First-principles data

Task: estimate the DFT (r2SCAN) result for the Ga5ReTi2 (101) surface in P4/mmm, no. 123.
Answer: E_surf 1.45 J/m^2

Task: estimate the DFT (r2SCAN) result for the (21-31) surface of Zn2GeO4 in R-3.
Answer: E_surf 1.01 J/m^2

Q: What does DFT (r2SCAN) give for the Ga2Ir5Sr2 (11-26) surface in R-3m, no. 166?
A: The E_surf is 1.61 J/m^2.

Q: What does DFT (r2SCAN) give for the In2CuPt2Zr3Sb (11-2) surface in Cm, no. 8 (remark: may be polar)?
A: The E_surf is 1.79 J/m^2.

Task: estimate the r2SCAN+rVV10 result for the ordered In0.875Al0.125As (11-20) surface in P3m1, no. 156.
Answer: E_surf 0.66 J/m^2

Task: estimate the DFT (r2SCAN) result for the gallium(III) sulfide (001) surface in I41/amd, no. 141 (different surface termination).
Answer: E_surf 0.27 J/m^2

Q: What does DFT (r2SCAN) give for the AlZn7Cu16YSi7Te32 (001) surface in Cm, no. 8 (remark: may be polar)?
A: The E_surf is 0.40 J/m^2.

Q: What does DFT (r2SCAN) give for the FeMnTi2 (311) surface in Fm-3m, no. 225?
A: The E_surf is 2.12 J/m^2.